Simulation summary

When Zn2Ge2SbP3 (C2) is calculated with rSCAN (remark: doubtful: it includes the strain energy of another functional's geometry), the ΔE<sub>f</sub> is -0.19 eV atom⁻¹.

We ran HSE06 on Au<sub>5</sub>ScY<sub>4</sub> (P4/mmm) (remark: doubtful: it includes the strain energy of another functional's geometry) and found that its ΔE<sub>f</sub> is -0.88 eV atom⁻¹.

We ran EAM (force field) on Au<sub>2</sub>TaW<sub>5</sub> (P-4m2) and found that its B<sub>0</sub> is 301 GPa.

When a Ga dopant on a Ti site in Ti<sub>2</sub>C (dititanium carbide) (I4<sub>1</sub>/amd) (site fraction 1/16) is calculated with PBEsol, the mean density of states in a window of roughly ±0.4 eV centred on E<sub>F</sub> is 0.569 states/eV per atom.

We ran r²SCAN on a neutral Hf antisite on the Al site in AlFeHfPt (F-43m) (32-atom host supercell) and found that its mean radial shift ⟨Δr⟩ of the defect's first neighbours (negative if inward) is 0.006 angstrom and its largest displacement magnitude among host-lattice atoms is 0.046 angstrom.

When a (110)-oriented surface of MoNbW<sub>2</sub> (Fm-3m) (4.5-Å-thick slab) is calculated with HSE06, the computed energy band gap is 0.00 eV.

When a Ni dopant on a Cu site (4-fold site) in Cu<sub>7</sub>O<sub>12</sub>Sr (Im-3) (site fraction 1/14) is calculated with r²SCAN, the ΔE<sub>sub</sub> is -0.74 eV.

When AgPdS<sub>4</sub> (P2/c) is calculated with N12, the mean density of states in a window of roughly ±0.4 eV centred on E<sub>F</sub> is 0.541 states/eV per atom.

When Au<sub>3</sub>S<sub>2</sub>Se<sub>2</sub>Ta (Cmm2) is calculated with HSE06, the ρ<sub>calc</sub> is 7.519 g/cc, the mean nearest-neighbor separation is 2.433 angstrom, the a is 8.364 angstrom, the unit cell dimension b is 8.699 angstrom, the unit cell dimension c is 6.034 angstrom and the mean interatomic distance between selenium and its 4 nearest neighbouring atoms is 2.576 angstrom.

When a (100)-oriented surface of InRu<sub>3</sub>Sc<sub>2</sub> (Cmmm) (4.4-Å-thick slab) is calculated with HSE06 (remark: doubtful: it includes the strain energy of another functional's geometry), the E<sub>surf</sub> is 2.00 J/m².

We ran r²SCAN on Cu<sub>4</sub>S<sub>2</sub>SeTe (P1) and found that its mean density of states in a window of roughly ±0.4 eV centred on E<sub>F</sub> is 0.241 states/eV per atom.

When the (010) surface of Mg2ZnO3 (Cmmm) (12.7 Å film) is calculated with N12-SX, the computed energy band gap is 3.08 eV.

We ran r²SCAN on a (100)-oriented surface of HNaSb<sub>2</sub>Sr<sub>3</sub> (Immm) (11.8-Å-thick slab) and found that its E<sub>surf</sub> is 0.94 J/m².

When a (100)-oriented slab of Fe<sub>4</sub>Ge<sub>2</sub>Lu (approx. thickness 10 Å, Sn instead of the outermost Ge) is calculated with HSE06, the computed energy band gap is 0.00 eV.

When Ir substituting for V in CV2 (P-3m1) (1 in 18) is calculated with optB88-vdW (remark: doubtful: it includes the strain energy of another functional's geometry), the ΔE<sub>sub</sub> is 0.78 eV.

We ran N12 on a sheet of NbMo2S5Se (Cm) (1 layer) (remark: doubtful) and found that its work function φ is 5.45 eV.

When CaMgAgInSe4 (I-4) is calculated with HSE06, the ΔE<sub>f</sub> is -1.11 eV atom⁻¹.

When the (010) surface of MnPt5Ni6 (Cmmm) (16.8 Å film) is calculated with PET-OMat-S (machine-learned potential), the E<sub>surf</sub> is 2.02 J/m².

We ran PET-OMat-S (machine-learned potential) on Ca<sub>4</sub>CdGe<sub>4</sub>Hg<sub>3</sub> (I-42m) and found that its ΔE<sub>f</sub> is -0.39 eV atom⁻¹.

We ran HISS on a (001)-oriented surface of AgAl (Fd-3m) (4.0-Å-thick slab) (remark: doubtful: the k-mesh, or the interpolation on it, may be too coarse) and found that its work function φ is 4.10 eV.

We ran EAM (force field) on Co<sub>16</sub>CuNi<sub>3</sub>Ti<sub>4</sub> (P-43m) and found that its aggregate shear-wave velocity V<sub>S</sub> is 2.871 km s⁻¹ and its Debye temperature (elastic) is 412.7 K.

When a Re dopant on a Mn site in AlMn<sub>4</sub>W (F-43m) (site fraction 1/16) is calculated with PBEsol, the mean density of states in a window of roughly ±0.4 eV centred on E<sub>F</sub> is 1.203 states/eV per atom, the electron spin polarization in an energy window around E<sub>F</sub> is 7.77 % and the maximum local spin moment is 0.612 μB.

We ran PBEsol+DMFT on Mn substituting for Co in RhCoZnSn (F-43m) (25% Mn) and found that its largest long-lived d-shell local moment in the paramagnetic state is 2.367 μB and its largest instantaneous d-electron local moment is 2.859 μB.

When a neutral Pt vacancy (5-fold site) in Ca2TaPt3Ge4 (P-4m2) (30-atom cell, from the pure elements) is calculated with r²SCAN, the E<sub>form</sub> is 1.83 eV.